Compound, Space group, Case, measured, Method, Remark, Result
Gd2NiRu3, P63/mmc, -, -, r²SCAN, -, G-modulus 42 GPa; tensile modulus 115 GPa
Ti2Ge3, Fmmm, -, -, r²SCAN, -, net magnetic moment μ 0.0 μB/atom
Na3MoO4, Pmn21, -, -, r²SCAN+U, -, mass density 3.07 g/cm3; E_compound − E_competing phases 60 meV atom⁻¹
CuNiSbS3, P212121, -, "density 4.966 g/cm³ (lapieite, calculated from X-ray cell)", r²SCAN, -, mass density 5.04 g/cm3; E_compound − E_competing phases -8 meV atom⁻¹; cohesion energy 3.70 eV atom⁻¹
V3GaC2 (10-10) surface, P63/mmc, -, -, r²SCAN, -, DFT-r2SCAN adsorption energy of atomic oxygen -1.434 eV
CaZn2As2, P-3m1, -, -, r²SCAN, -, particle elongation (Gibbs–Wulff construction) 1; Wulff shape flatness 1.031; largest {hkl} Wulff area fraction 84 %; weighted surface energy γ̄ (Wulff shape) 0.48 J m-2; formation energy ΔEf for a 5 nm crystallite -0.717 eV atom⁻¹; sphericity of the Wulff shape 0.84
SnGeSe2, Pmc21, -, -, r²SCAN+rVV10, -, bulk modulus K 30 GPa
Y7Cu2Te2, Imm2, neutral Cu vacancy (V_Cu), -, r²SCAN+rVV10, -, M_tot(with vacancy) − M_tot(pristine) 1.53 μB
CdGa4Sb4S, R3m, -, -, r²SCAN, -, mass density 5.36 g/cm3; E_compound − E_competing phases 8 meV atom⁻¹; cohesion energy 2.90 eV atom⁻¹
Li3RhH4, Cmcm, -, -, r²SCAN, -, computed min. direct gap 0.66 eV
CsCl-type LiTl (100) surface, -, -, -, r²SCAN, -, specific surface energy 0.6 J m-2
Ti4AlC3, P63/mmc, interstitial S, -, r²SCAN, -, Eb of one added S atom 0.20 eV; lattice volume expansion due to a single sulfur interstitial 11.8 Å^3; change in total cell magnetisation on addition of one sulfur atom 0.00 μB
Li3CuO3, P42/mnm, -, -, r²SCAN+rVV10, -, net magnetic moment μ 0.0 μB/atom
Sb2TeS5 (110) surface, Cmcm, -, -, r²SCAN+rVV10, perhaps lowered by a distortion, specific surface energy 0.1 J m-2
ZrTi2N, Cmmm, -, -, "r²SCAN, at 300 K with vibrations", -, V(300 K) from r2SCAN with phonon contributions 15.25 Å3/atom
ytterbium dodecaboride (YbB12), Fm-3m, (311) face, -, r²SCAN+rVV10, -, specific surface energy 3.1 J m-2
W2MoMn3B4, Amm2, -, -, r²SCAN, -, mass density 10.88 g/cm3; E_compound − E_competing phases 17 meV atom⁻¹; cohesion energy 6.01 eV atom⁻¹; DOS at EF 0.30 per eV per atom
triplite-type Co2(PO4)F, C2/c, -, -, r²SCAN+U, -, cell volume per atom 11 Å3/atom
chalcopyrite BeSnAs2, -, -, -, r²SCAN+rVV10, -, cell volume per atom 22 Å3/atom
Na3GaS3, P21/c, -, -, r²SCAN, -, formation energy from the elements -1.2 eV atom⁻¹
ErPO4, I41/amd, -, -, r²SCAN, 4f levels left out, computed min. direct gap 6.94 eV
Ag4CdGe2S7 (010) surface, Cc, -, -, r²SCAN, perhaps lowered by a distortion, specific surface energy 0.4 J m-2
Mg2GeSiN4, Pmn21, O interstitial (O_i), -, "the study of a defect (r²SCAN, against HSE06's band edges)", -, defect formation energy at mid-gap under the most favorable growth conditions 4.90 eV; energy to form the interstitial from its elemental reservoir at a mid-gap Fermi level -0.17 eV
LaGa2Al2 (103) surface, I4/mmm, -, -, r²SCAN, -, workfunction 3.9 eV
Ba4Bi2O, I4mm, (110) surface, -, the study of adsorption in HSE06+D4 (starting from r²SCAN+rVV10's structures), at this coverage, ΔE_H* (HSE06+D4) 0.41 eV
In7AlSb8, F-43m, -, -, r²SCAN+rVV10, -, mass density 5.52 g/cm3; E_compound − E_competing phases 5 meV atom⁻¹; cohesion energy 2.99 eV atom⁻¹
Ag24SeS7F8 (10-10) surface, R3, -, -, r²SCAN, -, specific surface energy 0.4 J m-2
Hf4Ru5In, R-3m, -, -, r²SCAN, -, formation energy from the elements -0.8 eV atom⁻¹
Ba15SrCu16O24, Cm, -, -, r²SCANh, -, computed band-gap energy 3.1 eV
ZrCuSi (010) surface, Pnma, -, -, "RPA, on RPBE's structures", -, E_ads^RPA(CO) -1.39 eV
SrAgP, P63/mmc, -, -, HSE, -, computed min. direct gap 0.89 eV
AgMgGaTe3, I-42d, -, -, r²SCAN+rVV10, -, mass density 5.19 g/cm3; E_compound − E_competing phases 16 meV atom⁻¹; cohesion energy 3.12 eV atom⁻¹